DFT results

transition-state theory on rev-vdW-DF2//r2SCAN+rVV10 gives the reaction [CH3O3S]* + Ru(tmm)(CO)3 → [CH3O3S]Ru(tmm)(CO)2* + CO (Ru(tmm)(CO)3 = tricarbonyl(trimethylenemethane)ruthenium) at a full inhibitor layer of methanesulfonic acid (bound by MeSO3H → CH3SO3* + ½ H2; 5.6 per nm²), less one molecule per cell, on clean TiN(100) (1.78 nm² cell, gas at 10 Pa) (remark: not checked against measurements; from a constrained structure, not a true saddle; its electronic state is in doubt; with estimated vibrations) a log10(r_net / s⁻¹) per site at 150 °C, competing reactions neglected of -19.0, a log10(r_net / s⁻¹) per site at 250 °C, competing reactions neglected of -15.8 and a log10(r_net / s⁻¹) per site at 350 °C, competing reactions neglected of -13.6.
transition-state theory on r2SCAN+rVV10 gives methoxo(methyl)bis(methylcyclopentadienyl)hafnium adsorbed on amorphous HfO2 with 6.7 F per nm² (1.19 nm² cell, gas at 10 Pa) (remark: not checked against measurements; one patch of a glass that a learned potential made; the slab has a lower form) a log10(θ) at adsorption-desorption equilibrium for the intact molecule, 250 °C, reactions ignored of 0.0.
rev-vdW-DF2//r2SCAN+rVV10 gives MoCl5 adsorbed on a full inhibitor layer of butylsilane (bound by SiH3(nBu) → SiC4H11* + ½ H2; 4.7 per nm²) on bare W(110) (1.48 nm² cell) (remark: not checked against measurements; the adsorbed precursor is ionized, so this holds only at about one per cell) an adsorption energy of the intact molecule, negative when bound of -1.10 eV.
transition-state theory on rev-vdW-DF2//r2SCAN+rVV10 predicts that H2O adsorbed on a full inhibitor layer of CF3COOH (bound by CF3COOH → C2O2F3* + ½ H2; 6.3 per nm²) on bare Ru(0001) (1.57 nm² cell, gas at 10 Pa) (remark: r2SCAN+rVV10 missed its lab check on layers' densities and losses) has a log10(θ) at adsorption-desorption equilibrium for the intact molecule, 250 °C, reactions ignored of -3.3.
optB88-vdW//r2SCAN+rVV10 gives the reaction O-[C4H12NSi]* + Mo(NMe2)4 → O-Mo(NMe2)3* + [C4H12NSi]NMe2 (Mo(NMe2)4 = tetrakis(dimethylamido)molybdenum) at a full inhibitor layer of bis(dimethylamino)dimethylsilane (bound by SiMe2(NMe2)2 + H* → SiC4H12N* + C2H7N; 2.1 per nm²) on OH-terminated amorphous SiO₂ (4.1 OH nm⁻²) (1.45 nm² cell) (remark: not checked against measurements; its electronic state is in doubt; one patch of a glass that a learned potential made; the slab has a lower form) a final-state energy with products adsorbed, relative to reactants at infinite separation of 0.72 eV.